At the PBEsol level, SrBiF5 (Immm, no. 71) (remark: doubtful) shows a conduction-band effective mass of 0.59 m_0.
At the PBEsol level, Ta5Mn (Cmmm, no. 65) (-1.5% biaxial strain in the (001) plane) shows a computed band gap E_g of 0.0 eV.